We ran r2SCAN on orthorhombic Ti₃NiPt₂GaAl₂ (Amm2) and found that its bulk modulus is 168 GPa.
We ran r2SCAN on tetragonal Sc₄PdZn intermetallic (P4/mmm) and found that its nearest neighbours (Sc–Pd) is 2.85 Å and its nearest neighbours (Sc–Zn) is 2.90 Å.
When orthorhombic ScZr₂Co intermetallic (Pnma) is calculated with r2SCAN, the permittivity at 633 nm (ε1) is -0.98 and the permittivity at 633 nm (ε2) is 25.
We ran r2SCAN+rVV10 on monoclinic C₆H₁₃Cl₂NO₅ (P2₁) and found that its energy above hull is 214 meV/atom, its cohesive energy is 4.20 eV/atom and its density is 1.68 g/cm³.
We ran r2SCAN on hexagonal strontium palladium antimonide (SrPd₆Sb₄) (P-6m2) and found that its resistivity times mean free path along worst axis is 21.1 ×10⁻¹⁶ Ω m².
When orthorhombic manganese tantalum oxide (Mn₂TaO₅) (Cmcm) is calculated with r2SCAN+U, the nearest neighbours (Ta–O) is 1.88 Å and the nearest neighbours (Mn–O) is 1.96 Å.
We ran r2SCAN+U on monoclinic AgNi(SO₄)₂ (C2/m) and found that its largest spin moment within a sphere is 1.73 μB.
When tetragonal Fe₃Ga intermetallic (I4/mmm) is calculated with r2SCAN, the field gradient Vzz (Ga) is 0.61 ×10²¹ V/m², the field gradient's asymmetry (Ga) is 0.00, the quadrupole coupling size (Ga) is 2.53 MHz and the highest NQR line (Ga) is 1.27 MHz.
When hexagonal C₃H₁₆F₇N (P6₃) is calculated with r2SCAN+rVV10, the mean Bader basin volume (C) is 9.4 Å³, the mean Bader basin volume (H) is 3.9 Å³, the mean Bader basin volume (N) is 8.3 Å³ and the mean Bader basin volume (F) is 18.2 Å³.
We ran r2SCAN on recoil-free γ-ray resonance absorption by ruthenium-99 in hexagonal Zr₇Ru₃ intermetallic (P6₃mc) and found that its isomer shift against Ru metal (Ru) is 0.38 mm/s, its quadrupole coupling (Ru) is 1.03 mm/s, its field gradient Vzz (Ru) is 13.2 ×10²¹ V/m² and its field gradient's asymmetry (Ru) is 0.80.
When orthorhombic cesium chromium titanium sulfide (Cs₂CrTiS₄) (Fddd) is calculated with r2SCAN+rVV10, the effective density of valence states at 300 K is 6.2e+20 per cm³, the distance to the next valence band of its spin is 0.00 eV and the distance to the valence top of the other spin is 1.68 eV.
We ran r2SCAN shifted to the HSE06 gap + SOC on tetragonal Ba₂IBrF₂ (P4mm) and found that its onset of direct absorption at 1 per μm is 5.50 eV, its calculated onset above band gap is 0.37 eV, its onset of direct absorption at 10 per μm is 6.37 eV, its direct absorption at 589 nm is 0.00 per μm and its efficiency of an ideal solar cell 0.5 μm thick by direct absorption is 0.0 %.